With r²SCAN with HSE06 band edges, we obtain for the S vacancy in Na3AsS3 in P213 a (+/2+) charge transition level above the VBM of 0.45 eV, a (+/2+) charge transition level below the CBM of 2.98 eV, a (0/+) charge transition level above the VBM of 1.76 eV and a (0/+) charge transition level below the CBM of 1.67 eV.
Calculations on C on P's site in In2AsP in I-42d (in the growth that favours it most) with r²SCAN+rVV10 with HSE06 band edges yield a midgap formation energy of 2.47 eV.